1. w-AlN, defect pair of Mg incorporated on the Al sublattice and a H interstitial: r2SCAN (+/0) level relative to the valence band maximum -0.20 eV, (0/2-) level relative to the valence band maximum 3.39 eV
2. orthorhombic O4 Rh2 Sr1 (011) surface (Pmmn, #59), top layer a half-occupied layer of Rh, then 2 O and Sr, from the bulk band edges: HSE06 ionisation energy 5.20 eV
3. orthorhombic Ge1 Rh1 Te1 (Pbca, #61), N incorporated on the Te sublattice: r2SCAN with HSE06 band edges number of unpaired electrons per defect of charge 0 1, number of unpaired electrons per defect of charge -1 0.00
4. orthorhombic Cs2 Te3 (Cmc2₁, #36), F incorporated on the Te sublattice, site 8b, x/a = 0.25, y/b = 0.33, z/c = 0.85: r2SCAN+rVV10 with HSE06 band edges photoluminescence linewidth at 300 K for recombination of a conduction-band electron with the defect in charge state +1 0.27 eV
5. CdBeTe2 (I-42d), self-trapped hole: r2SCAN+rVV10 (remark: no self-trapped carrier was found) polaron binding energy 0.00 eV
6. monoclinic Cd1 Te3 Zn2 (Cc, #9), Te on the Cd site: HSE06 (2+/+) level relative to the valence band maximum 0.12 eV, (2+/+) level's depth below the conduction band minimum 1.89 eV, (+/0) level relative to the valence band maximum 0.49 eV, donor ionization energy (+/0) 1.53 eV, acceptor ionization energy (0/-) 1.49 eV, (0/-) level's depth below the conduction band minimum 0.52 eV
7. B₀.₀₇₇Al₀.₉₂₃P (F-43m, #216), substitutionally disordered alloy: HSE06 computed bandgap energy 2.18 eV
8. scrutinyite (PbO₂), (001) surface, top layer O, then Pb: r2SCAN surface energy σ 1.14 J/m^2
9. monoclinic Dy1 Na1 Ni1 O6 W1 (100) surface (P2₁, #4), top layer O, then O, O and Dy, from the bulk band edges: HSE06 (remark: 4f levels left out) ionisation energy 7.12 eV
10. rhombohedral Al1 B6 Bi1 O18 Sr6 (R-3, #148), paired Bi-on-Sr and Sr-on-Bi antisites, charge: 0: r2SCAN total energy change on exchanging the positions of two nearby atoms 0.50 eV
11. monoclinic Ag2 Ga2 S3 Te1 (C2, #5), F incorporated on the Te sublattice, Δμ at the growth limit of lowest defect ΔH_f: r2SCAN with HSE06 band edges midgap formation energy 1.22 eV
12. NiV2Te2O10 (P-1), (101) surface, ending in half a plane of Te over O, from the bulk band edges: HSE06 ionisation energy 7.43 eV
13. monoclinic Y₂O₃, C incorporated on the O sublattice, Wyckoff position 2a (0, 0, 0): r2SCAN with HSE06 band edges zero-phonon line (ZPL) for hole capture at q = -1 2.92 eV, reorganisation energy λ for hole capture by a centre of charge -1 0.91 eV, mean phonon energy E_ph for capture of a hole by the -1 charge state 49 meV, lower bound on the HR factor for hole capture at charge -1 18.5, classical barrier height E_b for nonradiative h⁺ capture at q = -1 1.10 eV, vertical emission energy for radiative hole capture by the -1 state 2.01 eV
14. Bi2Al4O9 (Pbam), interstitial O: HSE06 (remark: further charges may be stable) acceptor ionization energy (0/-) 1.67 eV, (0/-) level's depth below the conduction band minimum 2.42 eV, (-/2-) level relative to the valence band maximum 1.77 eV, (-/2-) level's depth below the conduction band minimum 2.32 eV
15. AgIn5Se8 (P-42m), In on Se's site, site 4n at 0.28 0.28 0.88, in the growth that favours it most: r2SCAN+rVV10 with HSE06 band edges defect formation energy at the valence band maximum (q = +1) 0.54 eV, defect formation energy at the valence band maximum (q = 0) 1.69 eV, defect formation energy at the valence band maximum (q = -1) 2.94 eV
16. monoclinic ordered Hf₀.₅Zr₀.₅O₂ (Pc, #7), defect pair of Al incorporated on the Hf sublattice and Si incorporated on the Hf sublattice, chemically ordered alloy: PBE0 (remark: some electrons of Al_Hf–Si_Hf(-3) may be the host's own; some electrons of Si_Hf(-2) may be the host's own) binding energy (positive = bound) for (Al_{Hf}-Si_{Hf})³⁻ formed from Al_{Hf}⁻ + Si_{Hf}²⁻ 0.53 eV
17. pseudobrookite Fe₂TiO₅ (001) surface, top layer Fe, then O, from the bulk band edges: r2SCAN+U ionisation energy 5.87 eV
18. Al2Se3 (Cc), (010) surface, ending in AlSe3 over Al, from the bulk band edges: HSE06 EA 3.95 eV
19. tetragonal B2 Nb2 Ru1 (100) surface (P4/mnc, #128), top layer Nb, then Nb and 2 B: r2SCAN vacuum work function 3.98 eV
20. X2 phase Y₂SiO₅, O vacancy, Wyckoff position 8f (0.09, 0.5, 0.14), at the chemical potential limit most favorable to the defect: r2SCAN with HSE06 band edges (remark: further charges may be stable) defect formation energy at the valence band maximum (q = +2) -6.00 eV, defect formation energy at the valence band maximum (q = +1) -2.00 eV, defect formation energy at the valence band maximum (q = 0) 1.24 eV, defect formation energy at the valence band maximum (q = -1) 7.29 eV, defect formation energy at the valence band maximum (q = -2) 13.75 eV
21. cubic Be1 Cd3 Te4 (110) surface (P-43m, #215), top layer CdBeTe₂, then Te, from the bulk band edges: HSE06 EA 3.72 eV
22. orthorhombic Cu2 Hg1 Se4 Si1 (Pmn2₁, #31), Cu on the Hg site, Δμ at the growth limit of lowest defect ΔH_f: r2SCAN with HSE06 band edges (remark: further charges may be stable) defect formation energy at the valence band maximum (q = -1) 0.79 eV
23. tetragonal Al3 Fe1 Mn2 (103) surface (P4/mmm, #123), top layer Al3 Fe1 Mn2, then Al3 Fe1 Mn2: r2SCAN vacuum work function 4.60 eV
24. La₀.₂₅Y₀.₇₅B₆ (Pm-3m, #221), substitutionally disordered alloy: r2SCAN atomic volume 9.9 Å^3/atom